## beryllium- and oxygen-doped cubic rocksalt Al₀.₇₅Sc₀.₂₅N (2.08% of cation sites and 2.08% of anion sites, respectively), σ = 0, single SQS configuration, Al₃₅Sc₁₂BeN₄₇O
r2SCAN+rVV10 results
effective coordination number around Al: 5.9
mean interatomic distance from Al to its bonded neighbors: 2.053 angstrom
effective coordination number around Sc: 5.9
mean interatomic distance from Sc to its bonded neighbors: 2.149 angstrom
effective coordination number around Be: 3.0
mean interatomic distance from Be to its bonded neighbors: 1.731 angstrom

## zinc blende AlN with Zn on 8.33% of the cation sites and Ge on 8.33% of the cation sites, stress-free, one quasi-random Al40Zn4Ge4N48 cell
r2SCAN+rVV10 results
effective coordination number around Al: 4.0
mean interatomic distance from Al to its bonded neighbors: 1.888 angstrom
effective coordination number around Ge: 4.0
mean interatomic distance from Ge to its bonded neighbors: 1.874 angstrom
effective coordination number around Zn: 4.0
mean interatomic distance from Zn to its bonded neighbors: 2.015 angstrom

## tetragonal P42/nmc ZrO₂ with Al substituting 12.5% of the cation sites and charge-compensating vacancies on 3.12% of the O sites, coherent with the (001) plane of the polar phase at 0% biaxial strain, in its own most stable orientation, one SQS supercell (Zr₂₈Al₄O₆₂)
r2SCAN+rVV10 results
remark: the tetragonal cell is distorted, and is tetragonal only on average
effective coordination number around Al: 4.2
mean interatomic distance from Al to its bonded neighbors: 1.820 angstrom
effective coordination number around Zr: 6.5
mean interatomic distance from Zr to its bonded neighbors: 2.143 angstrom
effective coordination number around O: 3.0
mean interatomic distance from O to its bonded neighbors: 2.087 angstrom

## Li-V codoped zincblende AlN with 8.33% and 8.33% of the cations replaced, respectively, σ = 0, single SQS configuration, Al₄₀Li₄V₄N₄₈
r2SCAN+rVV10 results
remark: an electronic state is unsure
effective coordination number around Al: 3.9
mean interatomic distance from Al to its bonded neighbors: 1.885 angstrom
effective coordination number around V: 3.8
mean interatomic distance from V to its bonded neighbors: 1.810 angstrom
effective coordination number around Li: 3.7
mean interatomic distance from Li to its bonded neighbors: 2.012 angstrom